Computed values

La₂Au₄Ga₃Sb (space group P4̄m2); r2SCAN; imaginary part of the dielectric constant due to interband transitions at 0.5 eV: 80; imaginary part of the dielectric constant due to interband transitions at 0.75 eV: 36; imaginary part of the dielectric constant due to interband transitions at 1 eV: 27; imaginary part of the dielectric constant due to interband transitions at 1.25 eV: 20; imaginary part of the dielectric constant due to interband transitions at 1.5 eV: 18; imaginary part of the dielectric constant due to interband transitions at 2 eV: 18
Sc6Al2C (space group Fm-3m); r2SCAN; imaginary part of the dielectric constant due to interband transitions at 3 eV: 11; imaginary part of the dielectric constant due to interband transitions at 5 eV: 7.7